{"formula": "Ca3Ni2Zn2As4", "sg": "No. 164", "xc": "r²SCAN", "ΔHf [eV/atom]": -0.9}
{"formula": "K5OI2Br", "sg": "No. 71", "xc": "r2SCAN+rVV10", "ΔHf [eV/atom]": -1.6}
{"formula": "Ba8W3Re2O24", "sg": "No. 166", "xc": "r²SCAN", "ΔHf [eV/atom]": -2.7}
{"formula": "MgMnVF6", "sg": "No. 102", "xc": "r2SCAN+U", "ΔHf [eV/atom]": -3.3}